Computed values

crystal & space group & functional & volume [Å³/atom] \\
\hline
Ti$_3$CuN & #63 & r²SCAN & 13 \\